r2SCAN+rVV10 gives the etch step (*Si)2SiCl2 + Br(g) → (*Si)SiBrCl2 + *Si• (Br• breaking the Si-Si back bond; once the site has reacted with 1 Cl2) on Si(100)-(2×1), with one Cl on each dimer atom (1.18 nm² cell) (remark: includes the strain of a crowded layer) a Si-Br separation at the saddle point (bond formed in the reaction) of 3.02 Å, a Si-Si distance at the transition state, a bond that the reaction breaks of 2.47 Å and a lower bound on the imaginary-mode wavenumber of the transition state of 115 1/cm.